DFT results

compound; case; method; remark; energy referenced to the AbbA BccB configuration [meV per unit cell]; electrostatic potential of the top vacuum region relative to the bottom one [mV]; electron transfer from the bottom layer to the top layer [×10¹² cm⁻²]
bilayer of GaSe-type GaInSe2 (Se-Ga-In-Se from the bottom) in AbbA CaaC stacking; stacking notation starts at the bottom, capitals mark anions; r²SCAN+rVV10; not checked against measurements; 3.18; -483.6; -0.91